Calculated properties

C1 Ge1 Si1 Sn1 (space group #26), substitutional Ga on the Si site, 1-in-8 replacement by r²SCAN → electronic density of states near the Fermi level (within about 0.4 eV) 0.080 states/eV per atom
CaCuAs (space group P31m), Ni substituting for Cu, 1 in 9 by LDA (remark: doubtful: it includes the strain energy of another functional's geometry) → substitution energy 0.51 eV
Al3 Hf1 Mn8 (space group #156), neutral vacant Al site (next to 4 Al and 12 Mn), 36-atom supercell by PBEsol+DMFT → max. long-lived d moment (PM state) 1.842 Bohr magnetons, largest instantaneous d-shell magnetic moment 2.666 Bohr magnetons
Rh2NiGa3 (space group P4/mmm), neutral Ni vacancy, 24-atom cell by HSEsol → electronic density of states near the Fermi level (within about 0.4 eV) 0.282 states/eV per atom